First-principles data

compound  system  method  remark  Et − Ev (+1/0), 4H-SiC [eV]  (+1/0) level below EC of 4H-SiC [eV]  thermodynamic charge-state transition energy (+1/0) measured from the valence band top of amorphous SiO₂ [eV]  trap depth below the conduction band of amorphous SiO₂, +1/0 transition [eV]
C interstitial near the SiO₂/4H-SiC(11̄00) interface  1.1 Å into the amorphous SiO2 from interface 1, bonded to 1 C + 1 O at charge +2, bonded to 1 O + 2 Si at charge -2  DFT-HSE06  one site in one model; this method missed its lab check  1.44  1.70  3.61  3.86